Simulation summary

With LC-ωPBE-D3(BJ)/SMD//B3LYP-D4, we obtain for the cleavage of the Si-N bond in Si(NH₂)₃-NHSiH₃ (Si3N4 cluster model) by aqueous HF in the presence of H₃PO₄ (explicit solvation by 3 extra waters, 1 molar etchant in preassociated form, associative channel) (remark: this method missed its lab check) a ΔG of TS5 (Si–N cleavage) vs. separated reactants at 25 °C of -85.0 kJ mol⁻¹.
Calculations on aqueous-phase Si–N bond breaking by H₃PO₄ in silicon nitride modeled by the Si(NH₂)₂F-NHSiH₃ cluster (associative pathway, 6 additional explicit waters, etchant concentration 1 mol/L) with LC-ωPBE-D3(BJ)/SMD//B3LYP-D4 (remark: this method missed its lab check; in ωB97M-V/SMD it lies below a neighboring minimum, so is no barrier from that side) yield a G(TS5) − G(separated reactants) for H transfer at 25 °C of -75.5 kJ mol⁻¹.